Relaxed structures from a DFT study of interstitial B near the interface of amorphous HfO2 on amorphous InGaZn4O7

They can include metastable forms and reference structures, such as a clean host or a free molecule. Learned potentials proposed many of the starting structures, and made any amorphous part.

A periodic cell (BGa11Hf40In11O157Zn44, charge +3), relaxed in r2SCAN:
264
Lattice="11 0 0 0 11 0 0 0 26.5684" pbc="T T T"
O 4.438 8.694 0.14
O 0.156 7.271 0.615
O 2.955 6.555 0.652
O 6.636 8.749 0.842
In 1.502 2.437 0.889
Zn 2.054 8.276 0.92
O 9.537 9.495 0.92
Zn 10.964 10.836 0.998
Zn 7.489 6.854 1.127
B 5.33 8.464 1.169
O 6.147 5.461 1.325
Zn 5.737 1.829 1.419
O 1.362 4.444 1.434
O 1.757 10.034 1.404
O 5.268 10.964 1.412
In 7.689 10.424 1.661
O 10.803 1.564 2.038
Zn 4.372 5.982 1.97
Zn 3.412 10.866 2.07
Zn 10.127 7.991 2.226
O 4.905 7.887 2.315
O 7.669 1.34 2.516
O 2.655 1.703 2.499
O 5.327 3.253 2.605
O 8.855 4.034 2.741
Zn 6.898 4.316 2.729
O 8.476 7.15 2.741
Ga 9.229 2.263 2.843
Zn 1.447 5.179 3.159
O 3.428 5.54 3.635
Zn 0.979 1.782 3.693
In 3.683 3.17 3.741
O 0.125 6.462 3.71
O 7.057 9.841 3.697
Zn 5.473 8.727 3.909
O 10.315 9.145 3.969
O 4.149 10.335 3.972
In 9.026 5.68 4.139
Zn 5.897 0.392 4.27
O 1.705 3.521 4.374
O 10.003 1.827 4.559
O 7.048 4.89 4.634
O 2.266 8.264 4.585
Ga 0.45 7.91 4.8
Zn 8.355 8.849 4.763
Zn 10.252 10.916 4.791
O 5.004 2.049 5.035
Ga 3.389 6.784 5.031
O 1.372 0.265 5.091
Ga 2.808 9.98 5.162
O 5.064 7.522 5.447
Zn 6.345 3.364 5.498
O 8.25 7.185 5.703
Zn 0.986 4.622 5.871
O 10.016 4.933 5.887
Zn 9.568 3.028 6.133
Zn 6.539 6.155 6.115
O 8.95 10.325 6.134
O 6.072 10.84 6.292
O 2.382 5.957 6.382
Ga 1.231 1.346 6.642
O 0.113 7.861 6.601
O 7.772 2.394 6.713
Zn 4.703 1.215 6.77
Zn 5.351 9.047 6.849
Ga 7.722 0.474 6.936
O 0.496 2.992 6.92
O 5.369 4.601 6.876
O 3.41 9.58 6.87
O 2.879 1.145 7.422
In 9.453 6.56 7.359
Zn 10.319 9.537 7.473
O 0.07 0.351 7.67
Zn 3.731 5.179 7.678
Zn 1.682 7.378 7.912
O 7.685 5.479 8.01
O 6.305 8.25 8.314
In 6.614 3.634 8.419
O 5.261 2.011 8.469
Ga 2.671 10.425 8.462
O 7.68 0.233 8.737
Zn 0.669 3.897 8.722
O 10.911 5.711 8.693
O 9.397 8.366 8.769
O 1.353 9.128 8.781
O 3.394 6.871 8.898
O 2.623 4.111 8.955
Zn 3.329 2.309 9.208
Ga 0.236 0.95 9.424
Zn 4.615 8.305 9.492
In 6.773 6.432 9.634
O 4.196 10.214 9.586
Zn 5.734 0.557 9.656
O 2.034 0.743 9.818
O 10.691 2.63 9.793
In 7.708 9.332 9.812
O 5.348 4.888 9.994
Zn 8.281 1.35 10.425
O 7.392 3.126 10.4
Ga 10.357 5.952 10.447
In 10.953 9.003 10.415
O 10.076 10.927 10.367
In 3.309 5.483 10.536
O 8.502 6.135 10.849
O 6.09 8.005 10.842
O 4.112 2.068 11.016
O 0.609 7.145 11.045
O 6.918 10.991 11.097
Zn 5.606 3.338 11.367
O 8.964 8.892 11.512
In 3.326 10.979 11.53
Zn 8.471 4.279 11.623
O 10.472 4.575 11.687
Zn 10.8 2.644 11.765
O 1.573 9.797 11.909
O 2.306 4.579 12.128
O 3.744 6.927 12.067
Zn 2.099 7.968 12.19
O 9.099 1.638 12.287
Zn 9.389 10.671 12.263
Zn 2.785 2.647 12.415
Zn 8.338 7.395 12.55
Ga 5.192 7.968 12.592
O 4.723 9.752 12.567
O 1.038 1.827 12.962
Zn 6.379 10.805 12.951
O 5.152 4.021 13.147
Zn 0.559 5.463 13.095
O 3.734 0.957 13.44
O 6.58 7.035 13.399
O 8.2 4.131 13.542
Zn 3.498 5.095 13.656
Zn 1.039 10.884 13.699
O 6.559 1.636 13.775
O 1.401 7.131 13.775
Ga 8.288 2.302 13.864
O 9.587 6.668 13.868
O 10.212 9.991 13.869
Zn 6.498 5.098 13.953
Zn 10.758 8.145 14.332
O 7.168 9.601 14.275
O 2.969 3.201 14.424
O 10.932 4.274 14.632
Zn 4.083 10.274 14.595
Hf 4.826 2.239 14.683
O 4.533 8.215 14.697
O 2.19 9.736 14.863
Hf 1.138 2.699 14.98
O 9.329 1.544 15.179
Hf 9.288 5.275 15.342
O 3.114 5.771 15.435
Hf 2.585 7.73 15.412
Hf 8.747 10.343 15.366
Hf 6.518 7.856 15.52
O 0.989 0.867 15.604
O 7.269 5.907 15.598
O 4.763 0.69 16.011
O 5.121 3.784 16.029
O 8.479 8.355 16.102
O 8.2 3.774 16.219
O 0.653 7.956 16.157
O 7.532 0.481 16.531
O 10.253 10.015 16.618
O 1.822 3.323 16.812
Hf 1.318 10.29 16.863
O 5.385 6.582 17.008
O 5.88 9.111 17.008
Hf 3.386 4.63 17.098
O 9.816 6.037 17.133
Hf 8.731 2.08 17.21
O 2.907 8.792 17.178
Hf 6.593 4.732 17.354
Hf 10.098 8.052 17.453
Hf 5.846 0.074 17.653
O 1.949 0.702 18.096
O 10.247 3.523 18.065
Hf 4.469 7.941 18.175
O 10.153 1.044 18.292
O 7.244 2.886 18.323
O 2.957 6.231 18.288
Hf 0.909 2.312 18.506
O 4.882 4.28 18.488
O 0.326 9.412 18.648
O 7.677 5.857 18.752
O 8.744 8.681 18.911
O 7.493 0.301 18.996
O 4.734 9.887 18.973
O 5.085 1.504 19.21
O 2.312 3.803 19.222
Hf 9.563 5.11 19.166
O 0.288 6.873 19.335
Hf 9.359 10.621 19.55
O 5.601 7.392 19.825
Hf 1.861 5.707 20.025
Hf 4.177 3.233 20.065
Hf 7.644 7.63 20.216
Hf 7.194 1.998 20.287
O 8.63 3.652 20.379
Hf 1.051 8.78 20.368
O 0.614 2.01 20.522
O 2.751 7.589 20.591
O 2.388 10.311 20.595
Hf 4.346 10.979 20.555
O 10.943 4.686 20.734
O 8.964 1.129 20.845
O 8.993 6.405 20.909
O 5.885 3.432 21.102
O 10.868 10.359 21.055
O 3.322 1.681 21.192
O 3.572 5.045 21.17
O 8.353 9.518 21.299
O 6.163 0.519 21.421
Hf 9.988 2.746 21.554
Hf 4.673 7.383 21.653
Hf 1.567 0.739 21.825
O 4.736 9.428 21.869
O 6.734 7.923 22.114
O 10.911 8.017 22.106
O 1.381 6.003 22.333
Hf 10.23 5.886 22.406
Hf 6.671 9.981 22.592
O 7.851 2.553 22.683
O 5.67 5.91 22.745
Hf 6.519 4.089 22.941
Hf 9.891 9.919 22.854
O 10.815 1.157 22.965
O 1.721 3.309 22.976
O 1.586 9.766 23.041
Hf 2.941 4.736 23.092
O 10.275 3.954 23.195
O 8.251 5.523 23.4
O 3.511 7.331 23.366
Hf 1.476 7.764 23.489
O 8.255 10.909 23.545
O 4.592 3.537 23.624
O 2.326 1.049 23.79
O 8.795 8.332 23.863
Hf 7.109 7.093 24.092
O 5.672 0.741 24.266
O 6.036 8.953 24.446
Hf 0.477 2.53 24.484
Hf 7.755 1.549 24.608
O 10.982 6.765 24.568
Hf 3.972 1.995 24.828
O 10.776 9.687 24.787
Zn 9.07 4.217 24.876
O 2.497 5.679 24.89
O 7.127 3.611 24.952
Hf 1.795 10.517 25.008
O 9.507 2.151 25.119
O 5.611 6.215 25.341
O 2.194 8.489 25.337
Hf 3.897 7.155 25.407
O 2.302 2.979 25.611
O 10.882 4.184 25.729
Hf 9.82 8.129 25.673
O 3.62 0.103 25.775
O 8.244 6.903 25.92
Hf 5.556 10.388 25.856
O 0.741 0.933 26.05
O 7.311 0.349 26.292
Zn 5.887 4.408 26.254
O 5.002 2.668 26.394
Hf 1.076 5.6 26.362

A periodic cell (BGa11Hf40In11O157Zn44, charge +3), relaxed in r2SCAN:
264
Lattice="11 0 0 0 11 0 0 0 26.5684" pbc="T T T"
O 4.438 8.685 0.048
O 2.939 6.561 0.634
O 0.145 7.227 0.579
O 6.633 8.8 0.817
In 1.542 2.418 0.873
Zn 2.061 8.282 0.893
O 9.579 9.465 0.887
Zn 10.975 10.834 1.003
Zn 7.343 6.933 1.101
Zn 6.108 1.753 1.209
B 5.23 8.946 1.263
O 1.39 4.424 1.418
O 6.085 5.447 1.36
O 1.713 9.999 1.46
O 5.122 10.458 1.457
In 7.779 10.307 1.691
O 10.87 1.567 2.038
Zn 4.396 6.223 1.956
Zn 10.136 7.924 2.2
Zn 3.333 10.821 2.179
O 4.802 8.106 2.323
O 7.808 1.25 2.425
O 2.692 1.689 2.483
O 5.536 2.93 2.617
O 8.851 4.013 2.73
Zn 6.884 4.287 2.712
O 8.449 7.146 2.693
Ga 9.29 2.26 2.817
Zn 1.498 5.186 3.135
In 3.789 3.165 3.623
O 3.497 5.553 3.585
Zn 1.031 1.808 3.707
O 0.142 6.473 3.652
O 7.05 9.883 3.745
Zn 5.463 8.764 3.946
O 10.296 9.143 3.953
In 9.015 5.686 4.101
O 4.129 10.398 4.07
Zn 5.87 0.423 4.33
O 1.802 3.536 4.338
O 10.038 1.836 4.545
O 7.032 4.907 4.608
O 2.277 8.261 4.568
Ga 0.452 7.913 4.765
Zn 8.353 8.866 4.788
Zn 10.255 10.919 4.775
Ga 3.424 6.782 4.994
O 1.358 0.252 5.099
O 4.996 2.091 5.07
Ga 2.785 9.964 5.215
Zn 6.362 3.384 5.504
O 5.082 7.53 5.461
O 8.277 7.183 5.689
Zn 1.025 4.616 5.835
O 10.046 4.94 5.836
Zn 9.583 3.043 6.108
Zn 6.558 6.16 6.123
O 8.951 10.345 6.135
O 2.412 5.974 6.348
O 6.048 10.857 6.342
Ga 1.227 1.337 6.647
O 0.151 7.884 6.579
O 7.785 2.407 6.705
Zn 4.702 1.273 6.793
Ga 7.722 0.489 6.944
O 0.523 2.999 6.892
O 5.374 4.608 6.878
Zn 5.335 9.052 6.868
O 3.34 9.456 6.922
In 9.482 6.558 7.343
O 2.88 1.091 7.412
Zn 10.323 9.546 7.465
O 0.057 0.365 7.678
Zn 3.73 5.185 7.664
Zn 1.86 7.561 7.756
O 7.671 5.508 7.989
O 6.318 8.279 8.327
In 6.612 3.657 8.425
O 5.25 2.038 8.496
Ga 2.673 10.445 8.493
O 7.688 0.257 8.745
Zn 0.652 3.88 8.71
O 10.792 5.618 8.707
O 9.403 8.372 8.755
O 1.349 9.161 8.795
O 2.612 4.122 8.942
O 3.424 6.898 8.871
Zn 3.324 2.331 9.235
Ga 0.233 0.94 9.437
Zn 4.63 8.324 9.513
In 6.772 6.447 9.631
O 4.2 10.232 9.6
Zn 5.737 0.577 9.671
O 2.038 0.776 9.831
O 10.678 2.617 9.798
In 7.715 9.346 9.807
O 5.337 4.905 9.995
Zn 8.285 1.364 10.426
O 7.383 3.136 10.403
In 10.938 8.975 10.402
O 10.078 10.909 10.373
In 3.287 5.512 10.514
Ga 10.331 5.929 10.452
O 8.479 6.13 10.866
O 6.095 8.013 10.853
O 4.113 2.077 11.034
O 0.6 7.119 11.036
O 6.924 10.995 11.1
Zn 5.595 3.363 11.365
O 8.959 8.882 11.508
In 3.321 10.987 11.545
Zn 8.455 4.277 11.637
O 10.454 4.565 11.706
Zn 10.791 2.64 11.768
O 1.566 9.802 11.906
O 3.732 6.948 12.046
O 2.305 4.591 12.117
Zn 2.083 7.973 12.183
O 9.094 1.633 12.292
Zn 9.387 10.663 12.259
Zn 2.776 2.66 12.413
Zn 8.322 7.391 12.55
Ga 5.184 7.973 12.594
O 4.723 9.76 12.572
O 1.035 1.827 12.963
Zn 6.38 10.805 12.951
Zn 0.556 5.464 13.089
O 5.146 4.025 13.152
O 6.566 7.033 13.405
O 3.722 0.956 13.453
O 8.191 4.126 13.554
Zn 3.49 5.097 13.652
Zn 1.031 10.883 13.696
O 6.551 1.635 13.779
O 1.393 7.132 13.77
Ga 8.282 2.296 13.87
O 9.574 6.667 13.869
O 10.206 9.989 13.871
Zn 6.49 5.097 13.961
Zn 10.746 8.141 14.33
O 7.167 9.596 14.273
O 2.963 3.207 14.418
O 10.932 4.275 14.633
Zn 4.076 10.274 14.599
Hf 4.819 2.241 14.682
O 4.523 8.216 14.695
O 2.18 9.738 14.863
Hf 1.133 2.697 14.977
O 9.328 1.542 15.183
Hf 9.283 5.269 15.338
O 3.109 5.773 15.434
Hf 2.575 7.73 15.407
Hf 8.743 10.339 15.367
Hf 6.515 7.854 15.516
O 0.981 0.869 15.609
O 7.267 5.905 15.601
O 4.755 0.694 16.014
O 5.118 3.785 16.032
O 8.472 8.353 16.104
O 8.196 3.769 16.223
O 0.643 7.952 16.154
O 7.522 0.485 16.521
O 10.245 10.012 16.623
O 1.823 3.322 16.807
Hf 1.31 10.287 16.862
O 5.381 6.581 17.002
O 5.874 9.113 17
Hf 3.382 4.635 17.1
O 9.804 6.031 17.131
Hf 8.726 2.074 17.214
O 2.898 8.79 17.174
Hf 6.59 4.731 17.35
Hf 10.092 8.045 17.455
Hf 5.84 0.076 17.647
O 1.95 0.693 18.096
O 10.243 3.519 18.073
Hf 4.464 7.943 18.164
O 10.156 1.04 18.289
O 7.245 2.899 18.328
O 2.953 6.234 18.291
Hf 0.912 2.307 18.495
O 4.881 4.286 18.489
O 0.323 9.4 18.648
O 7.675 5.866 18.76
O 8.737 8.681 18.912
O 7.501 0.317 18.981
O 4.73 9.888 18.966
O 5.083 1.507 19.201
O 2.311 3.803 19.214
Hf 9.571 5.112 19.168
O 0.268 6.847 19.317
Hf 9.357 10.621 19.55
O 5.583 7.383 19.813
Hf 1.85 5.7 20.026
Hf 4.174 3.235 20.062
Hf 7.633 7.601 20.191
Hf 7.195 2.008 20.28
O 8.625 3.657 20.398
Hf 1.051 8.785 20.372
O 0.618 2.005 20.511
Hf 4.346 10.982 20.548
O 2.735 7.58 20.605
O 2.388 10.312 20.598
O 10.94 4.675 20.738
O 8.961 1.137 20.846
O 8.991 6.401 20.918
O 5.881 3.43 21.107
O 10.866 10.361 21.052
O 3.321 1.683 21.186
O 3.559 5.027 21.177
O 8.36 9.532 21.3
O 6.169 0.519 21.4
Hf 10.005 2.749 21.543
Hf 4.668 7.379 21.65
Hf 1.564 0.742 21.824
O 4.744 9.428 21.852
O 6.737 7.91 22.084
O 10.921 8.007 22.089
O 1.376 5.979 22.326
Hf 10.215 5.884 22.423
Hf 6.685 9.972 22.55
O 7.818 2.533 22.71
O 5.665 5.908 22.733
O 1.682 3.27 22.948
Hf 9.893 9.9 22.852
O 10.802 1.146 22.964
Hf 6.493 4.088 22.951
O 1.569 9.754 23.031
Hf 2.902 4.697 23.088
O 10.252 3.94 23.201
O 8.233 5.492 23.406
O 3.523 7.359 23.369
Hf 1.488 7.741 23.476
O 4.573 3.528 23.628
O 8.239 10.864 23.603
O 2.33 1.031 23.78
O 8.816 8.281 23.821
Hf 7.112 7.079 24.079
O 5.655 0.732 24.229
O 6.06 8.944 24.392
Hf 0.447 2.515 24.487
O 10.969 6.731 24.527
Hf 7.728 1.557 24.575
Hf 3.965 1.976 24.826
O 10.755 9.68 24.783
Zn 9.045 4.204 24.891
O 2.481 5.679 24.861
O 7.096 3.6 24.977
Hf 1.778 10.496 24.987
O 9.479 2.121 25.132
O 5.611 6.18 25.327
O 2.15 8.473 25.329
Hf 3.912 7.152 25.415
O 2.29 2.986 25.58
O 10.858 4.165 25.731
Hf 9.826 8.089 25.65
O 3.614 0.086 25.757
Hf 5.524 10.334 25.774
O 8.217 6.92 25.915
O 0.747 0.921 26.042
Zn 5.831 4.394 26.274
Hf 1.081 5.57 26.347
O 7.107 0.501 26.422
O 4.967 2.624 26.425

A periodic cell (BGa11Hf40In11O157Zn44, net moment 1 μB), relaxed in r2SCAN:
264
Lattice="11 0 0 0 11 0 0 0 26.5684" pbc="T T T"
O 4.45 8.675 0.118
O 2.963 6.54 0.646
O 0.157 7.242 0.571
O 6.643 8.76 0.808
In 1.514 2.427 0.91
Zn 2.044 8.245 0.929
O 9.554 9.455 0.866
Zn 10.938 10.845 1.007
Zn 7.494 6.846 1.114
B 5.347 8.449 1.148
O 1.786 10.059 1.188
O 6.152 5.464 1.286
O 1.351 4.445 1.422
O 5.259 10.962 1.362
Zn 5.751 1.827 1.465
In 7.724 10.417 1.669
O 10.789 1.57 2.009
Zn 4.383 5.938 1.996
Zn 3.411 10.867 2.066
Zn 10.133 7.97 2.231
O 4.933 7.863 2.289
O 7.636 1.38 2.427
O 2.643 1.672 2.511
O 5.237 3.315 2.53
O 8.83 4.059 2.683
Zn 6.864 4.293 2.721
O 8.456 7.162 2.717
Ga 9.204 2.285 2.81
Zn 1.424 5.183 3.166
O 3.398 5.552 3.628
O 0.094 6.504 3.642
Zn 0.947 1.784 3.703
O 7.049 9.851 3.68
In 3.665 3.158 3.787
Zn 5.466 8.716 3.899
O 10.303 9.157 3.934
O 4.135 10.319 3.941
In 9.006 5.682 4.118
Zn 5.887 0.375 4.295
O 1.644 3.536 4.343
O 9.954 1.845 4.527
O 7.029 4.893 4.607
O 2.255 8.268 4.556
Ga 0.437 7.923 4.781
Zn 8.349 8.855 4.758
Zn 10.224 10.931 4.758
O 5.031 2.041 5.023
Ga 3.372 6.785 5.034
O 1.349 0.262 5.085
Ga 2.795 9.98 5.153
O 5.059 7.515 5.43
Zn 6.362 3.367 5.518
O 8.238 7.185 5.685
Zn 0.982 4.619 5.866
O 10.014 4.947 5.864
Zn 9.564 3.039 6.12
Zn 6.529 6.155 6.108
O 8.956 10.318 6.129
O 6.071 10.834 6.304
O 2.371 5.957 6.391
Ga 1.229 1.346 6.637
O 0.107 7.862 6.583
O 7.779 2.39 6.722
Zn 4.703 1.229 6.771
Zn 5.357 9.033 6.824
Ga 7.73 0.472 6.927
O 0.481 2.991 6.922
O 5.388 4.601 6.89
O 3.411 9.574 6.857
In 9.456 6.559 7.343
O 2.877 1.135 7.425
Zn 10.331 9.538 7.454
O 0.079 0.348 7.682
Zn 3.73 5.165 7.668
Zn 1.653 7.337 7.925
O 7.727 5.457 8.008
O 6.319 8.239 8.298
In 6.65 3.603 8.419
O 5.256 1.997 8.49
Ga 2.677 10.412 8.452
O 7.694 0.227 8.737
Zn 0.678 3.904 8.709
O 10.949 5.739 8.699
O 9.43 8.375 8.778
O 1.37 9.108 8.792
O 3.381 6.855 8.911
O 2.628 4.093 8.956
Zn 3.34 2.297 9.215
Ga 0.25 0.956 9.427
Zn 4.616 8.29 9.43
Zn 5.762 0.508 9.616
In 6.765 6.404 9.611
O 4.202 10.201 9.59
O 2.044 0.729 9.828
O 10.711 2.639 9.807
In 7.716 9.307 9.791
O 5.344 4.87 10.036
Zn 8.289 1.345 10.416
O 7.403 3.114 10.434
Ga 10.36 5.953 10.446
In 10.955 9 10.403
O 10.097 10.94 10.393
In 3.31 5.466 10.538
O 6.067 7.995 10.824
O 8.502 6.145 10.863
O 4.084 2.076 11.057
O 0.595 7.146 11.1
O 6.931 10.984 11.106
Zn 5.601 3.328 11.366
O 8.963 8.896 11.526
In 3.348 10.979 11.523
Zn 8.466 4.284 11.624
O 10.461 4.582 11.709
Zn 10.799 2.648 11.766
O 1.594 9.801 11.949
O 2.279 4.587 12.157
O 3.748 6.868 12.177
Zn 2.114 7.959 12.188
O 9.108 1.64 12.31
Zn 9.374 10.671 12.258
Zn 2.769 2.663 12.422
Zn 8.335 7.383 12.531
Ga 5.209 7.961 12.522
O 4.719 9.736 12.608
Zn 6.382 10.801 12.944
O 1.028 1.841 13
Zn 0.589 5.471 13.081
O 5.165 4.006 13.185
O 6.566 7.065 13.421
O 3.738 0.953 13.481
O 8.215 4.148 13.575
Zn 3.527 5.144 13.634
Zn 1.048 10.89 13.686
O 6.566 1.628 13.807
O 1.389 7.161 13.8
Ga 8.287 2.311 13.86
Zn 6.505 5.119 13.942
O 9.56 6.697 13.898
O 10.206 10.018 13.89
Zn 10.75 8.169 14.313
O 7.141 9.619 14.318
O 2.975 3.22 14.445
Zn 4.086 10.279 14.61
Hf 4.826 2.248 14.685
O 10.946 4.305 14.662
O 4.511 8.252 14.806
O 2.178 9.774 14.909
Hf 1.143 2.72 14.986
O 9.312 1.568 15.202
Hf 9.284 5.287 15.337
O 3.112 5.791 15.445
Hf 2.574 7.749 15.426
Hf 8.734 10.366 15.369
Hf 6.503 7.873 15.524
O 0.964 0.905 15.649
O 7.259 5.922 15.61
O 4.77 0.712 16.047
O 5.123 3.79 16.057
O 8.469 8.375 16.113
O 0.635 7.997 16.171
O 8.199 3.801 16.257
O 7.532 0.495 16.557
O 10.224 10.047 16.642
O 1.836 3.338 16.833
Hf 1.294 10.303 16.869
O 5.379 6.574 17.034
O 5.893 9.111 17.047
Hf 3.399 4.642 17.089
O 9.81 6.053 17.141
Hf 8.733 2.095 17.22
O 2.876 8.792 17.222
Hf 6.591 4.744 17.362
Hf 10.073 8.07 17.445
Hf 5.845 0.079 17.669
O 1.95 0.698 18.117
O 10.257 3.537 18.072
Hf 4.459 7.949 18.181
O 10.151 1.063 18.31
O 7.24 2.883 18.34
O 2.956 6.223 18.303
Hf 0.917 2.314 18.509
O 4.881 4.286 18.507
O 0.292 9.426 18.662
O 7.678 5.864 18.771
O 8.729 8.684 18.916
O 7.49 0.297 19.018
O 4.72 9.892 18.985
O 5.077 1.504 19.221
Hf 9.571 5.121 19.171
O 2.309 3.793 19.253
O 0.299 6.88 19.346
Hf 9.362 10.62 19.555
O 5.601 7.4 19.826
Hf 1.863 5.701 20.038
Hf 4.178 3.232 20.071
Hf 7.644 7.632 20.224
Hf 7.202 2 20.302
O 8.64 3.659 20.379
Hf 1.05 8.777 20.363
O 0.627 2.007 20.527
O 2.757 7.594 20.594
O 2.388 10.31 20.6
Hf 4.343 10.979 20.568
O 10.951 4.688 20.728
O 8.975 1.133 20.845
O 9.004 6.416 20.918
O 5.887 3.432 21.103
O 10.875 10.361 21.06
O 3.327 1.676 21.218
O 3.584 5.051 21.17
O 8.358 9.521 21.299
O 6.165 0.517 21.421
Hf 10.003 2.75 21.55
Hf 4.675 7.383 21.652
Hf 1.568 0.729 21.845
O 4.731 9.431 21.881
O 6.731 7.936 22.111
O 10.927 8.024 22.088
O 1.392 5.999 22.32
Hf 10.237 5.893 22.424
Hf 6.666 9.992 22.612
O 7.846 2.549 22.663
O 5.689 5.906 22.709
Hf 6.53 4.087 22.943
Hf 9.892 9.913 22.853
O 10.81 1.164 22.953
O 1.73 3.308 22.978
Hf 2.951 4.733 23.093
O 1.613 9.769 23.055
O 10.279 3.958 23.182
O 8.255 5.516 23.391
O 3.519 7.301 23.361
Hf 1.49 7.769 23.479
O 8.269 10.917 23.532
O 4.601 3.531 23.615
O 2.292 1.046 23.814
O 8.797 8.328 23.843
Hf 7.11 7.09 24.085
O 5.696 0.704 24.226
O 6.051 8.938 24.439
Hf 0.492 2.508 24.491
O 10.973 6.753 24.512
Hf 7.751 1.539 24.617
Hf 3.979 1.98 24.82
O 10.783 9.665 24.766
O 7.14 3.607 24.941
Zn 9.081 4.206 24.871
O 2.505 5.653 24.887
O 9.508 2.15 25.097
Hf 1.8 10.5 25.064
O 5.61 6.187 25.3
O 2.195 8.453 25.321
Hf 3.9 7.132 25.414
O 2.329 2.965 25.621
O 3.647 0.087 25.726
O 10.893 4.174 25.702
Hf 9.825 8.117 25.668
O 8.243 6.892 25.894
Hf 5.577 10.378 25.865
O 0.721 0.944 26.023
O 7.348 0.315 26.256
Zn 5.899 4.374 26.267
O 5.057 2.607 26.354
Hf 1.089 5.576 26.365
